Simulation summary

formula & symmetry & case & method & remark & result \\
\hline
Pd$_3$S$_2$ & R32 & - & rSCAN & - & DOS within ~0.2 eV of E$_F$ 0.357 states/eV per atom \\
Mg$_2$AuRh & Fm-3m & with the lattice vectors of Mg$_2$AuAg & LDA & - & DOS within ~0.2 eV of E$_F$ 0.507 states/eV per atom; average v$_F$ 6.044 10⁵ m/s \\
Ta3IrGa5 & P-62m & - & r2SCAN & - & DOS within ~0.2 eV of E$_F$ 0.622 states/eV per atom \\
CaPt$_2$Zn$_3$ & P6/mmm & - & WC & - & DOS within ~0.2 eV of E$_F$ 0.326 states/eV per atom \\
ScSi$_2$ & Cmcm & - & PBEsol & - & DOS within ~0.2 eV of E$_F$ 0.367 states/eV per atom \\
Mg$_2$La$_3$In & Cmmm & - & PBEsol & doubtful: the average over energy may be far from the value at the Fermi level itself, and can even change the other way & DOS within ~0.2 eV of E$_F$ 1.075 states/eV per atom \\
Y2C electride & R-3m & +1.5% shear strain between [11-20] and [1-100] & HSE06 & - & DOS within ~0.2 eV of E$_F$ 0.564 states/eV per atom; average v$_F$ 2.259 10⁵ m/s; strain-induced change in total energy 0.954 meV/atom; shearing stress (τ) 0.884 GPa \\
A15 V$_3$Ge & Pm-3n & uniaxially strained by +2.4% along [110], zero transverse strain & PBEsol & - & DOS within ~0.2 eV of E$_F$ 1.504 states/eV per atom; strain-induced change in total energy 5.221 meV/atom; uniaxial tensile stress (negative in compression) 6.136 GPa \\